Computed values

ordered Zr$_{0.5}$Ti$_{0.5}$Cu (P4mm, no. 99)
functional: GGA-PBEsol
remark: doubtful
magnetic moment: 0.23 μB per atom

Mn3OF5 (C2/m)
functional: PBE+U
magnetic moment: 1.56 μB per atom

NiCl2, sheet, +2.4% biaxial strain in its plane
functional: r2SCAN meta-GGA
magnetic moment: 0.67 μB per atom

MnCoNi$_6$ (P4/mmm, no. 123), +1.6% biaxial strain in the (001) plane
functional: AM05
magnetic moment: 1.10 μB per atom

Na2TlFeF6 (P21/c)
functional: PBE+U
magnetic moment: 0.50 μB per atom

HfNbV2O8 (P2/m)
functional: DFT-LDA
magnetic moment: 0.24 μB per atom

NiZnTi$_2$O$_6$ (R3, no. 146), -3% uniaxial strain along [1-100]
functional: PBE+U
magnetic moment: 0.20 μB per atom

Na2CuF4 (P21/c)
functional: GGA-PBE
magnetic moment: 0.14 μB per atom

rutile MnF$_2$ (P4$_2$/mnm, no. 136)
functional: GGA-PBE
remark: not the ground state
magnetic moment: 1.67 μB per atom

TeMoN2Br2 (P-6m2)
functional: LAK
remark: doubtful
magnetic moment: 0.10 μB per atom

TiV$_3$O$_8$ (Immm, no. 71)
functional: GGA-PBE
magnetic moment: 0.25 μB per atom

CoIrCuAl (I-4m2, no. 119)
functional: WC
magnetic moment: 0.41 μB per atom

Cs$_6$FeNiO$_5$ (Cm, no. 8)
functional: r2SCAN meta-GGA
magnetic moment: 0.15 μB per atom

Li$_3$Fe$_2$F$_7$ (C2/c, no. 15)
functional: PBE+U
magnetic moment: 0.00 μB per atom

ZnRhCrO$_4$ (P4$_3$22, no. 95)
functional: r2SCAN meta-GGA
magnetic moment: 0.00 μB per atom

Mn$_5$PtNi$_4$ (P4/mmm, no. 123)
functional: GGA-PBEsol
magnetic moment: 2.15 μB per atom

Cr2Nb2C3Si (P3m1), -1% biaxial strain in the (0001) plane
functional: DFT-LDA
magnetic moment: 0.12 μB per atom

Mo$_2$Co (Fm-3m, no. 225)
functional: GGA-PBE
remark: not the ground state; doubtful
magnetic moment: 0.12 μB per atom

CuMnO$_2$ (P-1, no. 2), -1.5% uniaxial strain along [001]
functional: GGA-PBE
magnetic moment: 0.00 μB per atom

Mn$_2$RhPd (P4/mmm, no. 123)
functional: GGA-PBE
remark: not the ground state
magnetic moment: 2.23 μB per atom

HfMoSe4 (P-4m2)
functional: PW91
magnetic moment: 0.33 μB per atom

TiAu (Pm-3m, no. 221), on the lattice of TiPd
functional: AM05
magnetic moment: 0.06 μB per atom

AuFeOSe (Cmme, no. 67)
functional: GGA-PBEsol
magnetic moment: 0.00 μB per atom

BaSrCr2O6 (Fm-3m), on the lattice of BaSrMo2O6
functional: GGA-PBEsol
magnetic moment: 0.40 μB per atom

HfVSe$_4$ (Cmmm, no. 65)
functional: GGA-PBEsol
magnetic moment: 0.18 μB per atom

CuWO$_4$ (P-1, no. 2), +3% biaxial strain in the (010) plane
functional: HSE06 hybrid DFT
magnetic moment: 0.17 μB per atom

CoAuAg$_2$ (Pmm2, no. 25), spins alternating (100) planes
functional: DFT-LDA
magnetic moment: 0.00 μB per atom

LaFe$_9$Ga$_4$B (I4/mcm, no. 140)
functional: GGA-PBE
magnetic moment: 1.10 μB per atom

LaCrO3 (Pm-3m), on the lattice of LaVO3
functional: GGA-PBEsol
magnetic moment: 0.60 μB per atom

FeNi$_7$Ge$_4$O$_{16}$ (P-1, no. 2)
functional: r2SCAN meta-GGA
magnetic moment: 0.07 μB per atom

MgCoO$_2$ (P3m1, no. 156)
functional: GGA-PBE
remark: not the ground state
magnetic moment: 0.75 μB per atom

NdOBr (Cmme, no. 67), +0.75% uniaxial strain along [100]
functional: GGA-PBEsol
magnetic moment: 0.00 μB per atom